Calculated properties

## In4Ga2AlP7 (No. 160), uniaxial strain ∥ [1-100]: +1%
DFT (PBEsol) results
me*: 0.09 mₑ

## half-Heusler YNiSb
DFT (r2SCAN) results
computed direct band gap: 1.308 eV

## Sr3Ir (No. 182)
hybrid DFT (HSE06) results
computed band gap: 0.00 eV

## YTaIr2Sb2 (Pmn21)
DFT (r2SCAN) results
me*: 0.71 mₑ

## Ta3Ru4Zn (No. 166), using the V3Ru4Zn cell parameters
DFT (PBEsol) results
electronic density of states near the Fermi level (within about 0.2 eV): 0.294 states/eV per atom
Hill-averaged shear modulus GH: 163.9 GPa
aggregate Young's modulus Y (VRH): 438.8 GPa
elastic tensor component C11: 684.7 GPa
elastic tensor component C12: 336.7 GPa
elastic tensor component C13: 330.5 GPa

## CuAgCdSiSe2Te2 (No. 5), using the CuAgZnSiSe2Te2 cell parameters
DFT (r2SCAN) results
computed band gap: 0.64 eV

## AgAuGeO2 (No. 15)
WC results
me*: 0.30 mₑ

## Al2SSe2 (No. 9), uniaxial strain ∥ [001]: +0.5%
DFT (PBEsol) results
strain-induced change in total energy: 0.110 meV/atom
stress along the uniaxial loading direction (positive for tension): 0.331 GPa